Simulation summary

CaHg3As6O18Br2 (space group P1, no. 1) / r2SCAN meta-GGA / total magnetic moment per atom: 0.00 Bohr magnetons per atom
TaNiB (space group Cmcm), (010) surface, no spin / r2SCAN meta-GGA / surface formation energy: 3.04 J m⁻²
Zn3HfPN5 (space group Pna2_1, no. 33) / r2SCAN+rVV10 / crystal density: 6.89 g/cm³ / energy above the convex hull of competing phases: 30 meV/atom / cohesive energy E_c: 4.75 eV/atom
MgIrAs2Se6 (space group P21) / r2SCAN+rVV10 / V/N: 21.5 Å^3/atom
Al2Sn3N4 (space group P3m1) / r2SCAN+rVV10 / V/N: 16.9 Å^3/atom
Ti8N (space group Fm-3m, no. 225) / r2SCAN meta-GGA / K_0: 120 GPa
MoSi2O7 (space group I212121) / r2SCAN+rVV10 / crystal density: 3.19 g/cm³ / energy above the convex hull of competing phases: 71 meV/atom / cohesive energy E_c: 6.16 eV/atom
Ag2CuSO3F4 (space group P1, no. 1), start: HSE06 / G0W0 from HSE06 / HSE06+G0W0 band gap: 5.46 eV / minimum spin-conserving direct band gap (HSE06+G0W0): 5.66 eV / CBM exchange splitting (G0W0, HSE06 starting point): 0.00 eV / VBM spin splitting (G0W0, HSE06 starting point): 0.23 eV
NaLiCuOF2 (space group P1) / r2SCAN meta-GGA / V/N: 10.4 Å^3/atom
Ti4Mn2C5As (space group P6_3/mmc, no. 194) / r2SCAN meta-GGA / formation energy: -0.68 eV/atom
Re3C (space group Pnma, no. 62), spin-restricted / r2SCAN meta-GGA / crystal density: 19.36 g/cm³ / cohesive energy E_c: 7.35 eV/atom / Fermi-level density of states: 0.589 per eV per atom
CoPtGa2O6 (space group I4_1/acd, no. 142) / r2SCAN+U / formation energy: -1.48 eV/atom